Calculated properties

| Crystal | Case | Functional | Remark | Result |
|---|---|---|---|---|
| silyl-transfer reaction MoOCl₃ + Si₂Cl₆ → MoO(SiCl₃)Cl₂ + SiCl₄ in the gas phase | - | ωB97M-V//ωB97X-D3(BJ) | not checked against measurements | molar reaction enthalpy Δ_rH at T = 298 K -40.1 kJ mol⁻¹; Δ_rG(100 °C, 1 bar) -34.8 kJ mol⁻¹; Δ_rG(200 °C, 1 bar) -33.7 kJ mol⁻¹; Δ_rG(300 °C, 1 bar) -32.6 kJ mol⁻¹; Δ_rG(400 °C, 1 bar) -31.5 kJ mol⁻¹ |
| gas-phase reaction Ru(dmpd)2 + Si(NH2)4 → Ru(dmpd)(NH2) + Si(NH2)3(CH(C(CH2)(CH3))2) | second reactant: a molecular model of an amino group; surface modeled: silicon nitride; dmpd: 2,4-dimethylpentadienyl | ωB97M-V//ωB97X-D3(BJ) | not checked against measurements | molar reaction enthalpy Δ_rH at T = 298 K 250.5 kJ mol⁻¹; Δ_rG(100 °C, 1 bar) 222.1 kJ mol⁻¹; Δ_rG(200 °C, 1 bar) 215.6 kJ mol⁻¹; Δ_rG(300 °C, 1 bar) 209.4 kJ mol⁻¹; Δ_rG(400 °C, 1 bar) 203.3 kJ mol⁻¹ |
| silyl-transfer reaction RuF₅ + Si₂Cl₆ → Ru(SiCl₃)F₄ + SiCl₃F in the gas phase | - | PW6B95-D3(BJ)//ωB97X-D3(BJ) | not checked against measurements; a species has a lower, rearranged form | molar reaction enthalpy Δ_rH at T = 298 K -292.7 kJ mol⁻¹ |
| the gas-phase silylation ReCl5 + SiH2Cl2 → Re(SiHCl2)Cl4 + HCl | - | r2SCAN-D4//ωB97X-D3(BJ) | not checked against measurements; strong spin-orbit coupling is left out; an atom bridges the metal and another atom in the product | molar reaction enthalpy Δ_rH at T = 298 K 46.1 kJ mol⁻¹ |
| gas-phase oxidative addition Pt(CH3)2(cod) + HF → PtH(CH3)2(cod)F | cod: 1,5-cyclooctadiene | ωB97M-V//ωB97X-D3(BJ) | this method missed its lab check on transition metals' reaction enthalpies; the path may end in a higher isomer of the product | molar reaction enthalpy Δ_rH at T = 298 K 45.6 kJ mol⁻¹; Δ_rG(100 °C, 1 bar) 97.4 kJ mol⁻¹; Δ_rG(200 °C, 1 bar) 111.4 kJ mol⁻¹; Δ_rG(300 °C, 1 bar) 125.5 kJ mol⁻¹; Δ_rG(400 °C, 1 bar) 139.5 kJ mol⁻¹ |
| the gas-phase oxidative addition Cu(hfac) + CH3CH2I → Cu(C2H5)(hfac)I | hfac: hexafluoroacetylacetonate | r2SCAN-D4//ωB97X-D3(BJ) | the same calculation in ωB97M-V missed its lab check on transition metals' reaction enthalpies; a species has a lower, rearranged form | molar reaction enthalpy Δ_rH at T = 298 K -120.0 kJ mol⁻¹ |
| reaction of MoH₃Cl with H₂ to form MoH₄ and HCl in the gas phase | - | r2SCAN-D4//ωB97X-D3(BJ) | the same calculation in ωB97M-V missed its lab check on transition metals' reaction enthalpies | molar reaction enthalpy Δ_rH at T = 298 K 153.8 kJ mol⁻¹ |
| reaction of SiCl(CH₃)(NH₂)₂ with NH₃ to form SiCl(NH₂)₃ and CH₄ in the gas phase | - | PW6B95-D3(BJ)//ωB97X-D3(BJ) | - | molar reaction enthalpy Δ_rH at T = 298 K -66.7 kJ mol⁻¹ |